First-principles data

crystal; symmetry; system; theory; remark; on-site force constant of O (softest direction) [eV/Å²]; on-site force constant of O (intermediate direction) [eV/Å²]; on-site force constant of O (stiffest direction) [eV/Å²]
zinc blende boron phosphide; -; point defect O(i), charge-neutral; r2SCAN; rough, as an atom is too loosely held to be harmonic; 1.7; 7.7; 77.7
cubic diamond (carbon); -; point defect O(i), charge-neutral; PBEsol; from a small supercell, whose images affect the defect strongly; 5.1; 30.8; 142
c-boron nitride; -; point defect O(i), charge-neutral; PBEsol; from a small supercell, whose images affect the defect strongly; 12.6; 43.2; 73.9
wurtzite AlN; P63mc; interstitial O, neutral; r2SCAN; -; 3.2; 19.1; 45.7
diamond-cubic Ge; Fd-3m; O on Ge's site, neutral, O relaxed off the site; HSE06; "from a small supercell, whose images affect the defect strongly; rough, as an atom is too loosely held to be harmonic; rough, as it relaxed to another structure than r2SCAN's; that move may be an artifact of one k-point; rough, as its distortion may be an artifact of one k-point"; 2.1; 3.4; 7.3
zinc-blende AlAs; F-43m; O on As's site, charge -1, O relaxed off the site; PBEsol; -; 3.6; 8.4; 16.4
monoclinic hafnium dioxide; -; 3-fold O lattice site; HSE06; -; 5.2; 15.7; 27.0
bixbyite indium sesquioxide; -; -; r2SCAN; -; 8.9; 9.8; 16.5